DFT results

Formula & Case & Theory & ⟨d(F-Hf)⟩ to the surface before the kick [Å] & Bader charge on the kicked F atom before the kick [e] & pre-recoil average Bader net charge of the hafnium atoms bonded to it [e] \\
\hline
reconstructed bare monoclinic HfO$_{2}$(001) with O then replaced by 2 F at 8.5 per nm² & recoil ejection of F from the surface, F recoil perpendicular to and away from the surface, site 2.54 Å below the outermost atom, 3 F–Hf surface bonds, cell area 1.06 nm², 0 K & DFT (r2SCAN) & 2.27 & -0.79 & 2.71 \\